{"formula": "ion-pair dissociation of gaseous AgH into Ag⁺ and H⁻ by electron impact", "xc": "ωB97M-V//ωB97X-D3(BJ)", "remark": "not checked against measurements", "thermochemical threshold at 0 K [eV]": 8.87}
{"formula": "GaN", "sg": "P63mc", "case": "Sn substituting for Ga at an extrinsic stacking fault (ESF) on (0001), charge state +1", "xc": "r2SCAN", "remark": "not checked against measurements", "dopant segregation energy at the site closest to the fault plane, taken from the side of the polar fault with the lower dopant energy, negative values meaning segregation is favored [eV]": 0.113, "minimum segregation energy over sites near the planar fault, for the side of the polar fault on which the defect has the lower energy, negative if bound to the fault [eV]": 0.017}
{"formula": "monoclinic ZrO2", "case": "tellurium substitutional on oxygen, on O bonded to 3 Zr at 2.09 Å on average, magnetization 0 μB per cell at charge +8 and 1 μB per cell at charge +7", "xc": "DD-r2SCAN", "remark": "it has rearranged away from the named sites; one charge is never the lowest (negative U); an unsure charge correction", "configuration-coordinate difference ΔQ between the q = +8 and q = +7 equilibrium geometries [amu^½ Å]": 7.09, "largest atomic displacement between the +8 and +7 charge states [angstrom]": 0.86}
{"formula": "amorphous InGaZnO4 generated with a cooling rate of 270 K/ps", "case": "Zn atom (with a share of the trapped electrons; neighbours O at 1.97, 2.26, 2.29 and 2.47 Å; nearest metal In at 2.60 Å; 1.82 Å from the defect) at an O vacancy (charge 0; the missing O was bonded to 2 In, 1 Ga and 1 Zn; nearest metals Zn at 1.8 Å, In at 1.9 Å, In at 2.7 Å, Ga at 3.3 Å and Ga at 3.5 Å)", "xc": "r2SCAN", "remark": "such values missed their lab check; a learned potential made the glass; includes a lasting rearrangement of the glass", "C_Q (e²qQ/h) of ⁶⁷Zn [MHz]": -21.2, "electric field gradient asymmetry parameter": 0.46}
{"formula": "the gas-phase dissociative electron attachment e⁻ + GeMe2I → GeMeI⁻ + CH3", "xc": "ωB97M-V//ωB97X-D3(BJ)", "remark": "not checked against measurements", "thermochemical threshold at 0 K [eV]": 0.45}
{"formula": "Si(100)-(2×1), with one H on each dimer atom", "case": "AsH3 adsorbed, 1.18 nm² cell", "xc": "rev-vdW-DF2//r2SCAN+rVV10", "remark": "not checked against measurements", "non-dissociative adsorption energy (negative if bound) [eV]": -0.20}
{"formula": "amorphous Ga2O3", "case": "O atom (neighbours Ga at 1.82 Å (which has 4 O), Ga at 1.83 Å (4 O), Ga at 1.85 Å (4 O)), undefected host, quenched structure no. 3", "xc": "HSE06 ΔSCF on r2SCAN geometries", "remark": "not checked against measurements; a learned potential made the glass", "O 1s core-level binding energy shift relative to the O average in the defect-free film [eV]": 0.47}
{"formula": "amorphous AlF3", "case": "reaction Al* + 3 F* + 3 Hacac(g) → Al vacancy + Al(acac)3(g) + 3 HF(g) at a top Al atom (originally bonded to 5 F), surface area of 1.39 nm² per cell", "xc": "RPBE//r2SCAN+rVV10", "remark": "r2SCAN+rVV10 missed its lab check on which materials etch; one site of one small amorphous model", "overall reaction energy per atom removed [eV]": 2.22}
{"formula": "NH3-facilitated water attack on cluster-modeled SiO2 (Si(OSiH3)F2-OSiH3) with Si-O bond rupture in an aqueous medium", "case": "with 3 extra explicit water molecules and 1 M etchant, via an associative route", "xc": "LC-ωPBE-D3(BJ)/SMD//B3LYP-D4", "remark": "this method missed its lab check; the change with temperature is unreliable", "log10 of the per-bond transition state theory rate in s⁻¹ at 80 °C in 1 M etchant": 4.1}
{"formula": "Rh/Cl/Rh sandwich with fcc (111) leads and an Cl coverage of 7.1 atoms/nm²", "case": "bottom to top, close-packed rows parallel, leads twinned", "xc": "r2SCAN + Landauer transport", "remark": "this method missed its lab check on sharp joins of pure metals; an idealized interface", "specific resistance (resistance × area) [fΩ m²]": 0.557, "average probability of electron reflection [%]": 54.7, "Landauer conductance per unit cross-sectional area [×10¹⁵ S/m²]": 0.9832}
{"formula": "InP", "sg": "F-43m", "case": "As on P's site at the coherent twin boundary on (111), a rotation twin, charge 0", "xc": "PBEsol on rescaled r2SCAN geometries (VASP)", "remark": "not checked against measurements", "segregation energy at the site closest to the fault plane (negative = bound) [eV]": 0.000}
{"formula": "Mg2Pb", "sg": "Pnma", "case": "r2SCAN structure, axes b < a < c", "xc": "HSE06", "Fermi velocity averaged over the Fermi surface [×10⁵ m/s]": 8.02}